Computed values

## bare TiN(100), C atom (in C2H6N; bonded to 3 H and N; one of 2 alike) of the adsorbed product of the step W(NtBu)2(NMe2)2 → W(NtBu)2(NMe2)* + NMe2*, coverage 0.86 per nm²
r2SCAN ΔSCF on r2SCAN+rVV10 geometries results
remark: not checked against measurements; the product may have lower forms; the hole is probably overscreened in this small cell
core-level C 1s binding-energy shift (relative to C bonded to 3 H and N in gaseous W(NtBu)2(NMe2)2, after adding the adsorbate-free surface's work function): -2.27 eV
final-state (screening) part of the C 1s shift (relative to C bonded to 3 H and N in gaseous W(NtBu)2(NMe2)2, after adding the adsorbate-free surface's work function): -1.89 eV